1. Ca2LaMn2FeO9 in P-3c1: r2SCAN+U density ρ 5.32 g/cc, ΔE vs. competing phases 7 meV/atom
2. Ni2Al2Si in P-3m1: DFT-r2SCAN density ρ 5.13 g/cc, ΔE vs. competing phases 15 meV/atom, cohesive energy 4.82 eV per atom, DOS at the Fermi level 0.24 per eV per atom
3. GaSb3O6 in P-1: r2SCAN+rVV10 density ρ 5.32 g/cc, ΔE vs. competing phases 111 meV/atom, cohesive energy 4.36 eV per atom
4. CuPt-type Ga2SbAs: r2SCAN+rVV10 density ρ 5.48 g/cc, ΔE vs. competing phases 40 meV/atom, cohesive energy 3.26 eV per atom
5. ScHg2Sn in No. 123: r2SCAN+rVV10 density ρ 10.81 g/cc, cohesive energy 2.65 eV per atom, DOS at the Fermi level 0.35 per eV per atom
6. MgCo2O3 in P-3m1: r2SCAN+U density ρ 5.51 g/cc, ΔE vs. competing phases 5 meV/atom
7. La2Ni2Se5 in Pnma, no spin: r2SCAN+rVV10 density ρ 6.71 g/cc, cohesive energy 4.90 eV per atom
8. BaRuI6 in No. 2: DFT-r2SCAN density ρ 4.77 g/cc, ΔE vs. competing phases 37 meV/atom, cohesive energy 2.81 eV per atom
9. Er2CrFe2Ge5 in Ibam: DFT-r2SCAN density ρ 8.52 g/cc, ΔE vs. competing phases 58 meV/atom, DOS at the Fermi level 0.31 per eV per atom
10. HfTi2O6 in No. 14: r2SCAN+rVV10 density ρ 6.01 g/cc, ΔE vs. competing phases 26 meV/atom, cohesive energy 7.25 eV per atom
11. ZrNb2N2 in No. 194: DFT-r2SCAN density ρ 7.80 g/cc, ΔE vs. competing phases 127 meV/atom, cohesive energy 6.91 eV per atom, DOS at the Fermi level 0.31 per eV per atom
12. Mn2Hf(CN2)N2 in No. 13: DFT-r2SCAN density ρ 6.57 g/cc, ΔE vs. competing phases 72 meV/atom, cohesive energy 5.74 eV per atom
13. Cu4AlP2 in No. 8: r2SCAN+rVV10 density ρ 5.44 g/cc, ΔE vs. competing phases 218 meV/atom, cohesive energy 3.95 eV per atom, DOS at the Fermi level 0.17 per eV per atom
14. Ag3BiCl7 in No. 8: rev-vdW-DF2 density ρ 4.44 g/cc, ΔE vs. competing phases 47 meV/atom
15. Ba4ZnScOsMoO12 in No. 186: r2SCAN+U+rVV10 density ρ 6.90 g/cc, ΔE vs. competing phases 43 meV/atom
16. Sr2Nb2O5 in No. 123: DFT-r2SCAN density ρ 5.70 g/cc, ΔE vs. competing phases 161 meV/atom, cohesive energy 6.16 eV per atom, DOS at the Fermi level 0.25 per eV per atom
17. MnFeO2(OH) in No. 164: r2SCAN+U+rVV10 density ρ 4.32 g/cc, ΔE vs. competing phases 56 meV/atom
18. Zr6AlGe in Cm: DFT-r2SCAN density ρ 6.36 g/cc, ΔE vs. competing phases 36 meV/atom, DOS at the Fermi level 0.60 per eV per atom
19. TiTa2AgZnSn2Ge in No. 5: DFT-r2SCAN density ρ 10.03 g/cc, ΔE vs. competing phases 109 meV/atom, cohesive energy 4.57 eV per atom, DOS at the Fermi level 0.40 per eV per atom
20. WMo2N3 in No. 8: DFT-r2SCAN density ρ 10.56 g/cc, ΔE vs. competing phases 12 meV/atom, cohesive energy 6.12 eV per atom, DOS at the Fermi level 0.18 per eV per atom
21. NiSnO3 (nickel(II) stannate) in No. 148: r2SCAN+U density ρ 6.71 g/cc, ΔE vs. competing phases 52 meV/atom
22. Rb2K3Ag4TbCu4F32 in No. 75: DFT-HSE06 density ρ 3.75 g/cc, ΔE vs. competing phases 31 meV/atom
23. Zr4RhSi4 in C2/m: DFT-r2SCAN density ρ 6.25 g/cc, cohesive energy 6.25 eV per atom, DOS at the Fermi level 0.309 per eV per atom
24. BaCu3SbO5 in P2221: DFT-r2SCAN density ρ 6.00 g/cc, ΔE vs. competing phases 50 meV/atom, cohesive energy 4.47 eV per atom, DOS at the Fermi level 0.08 per eV per atom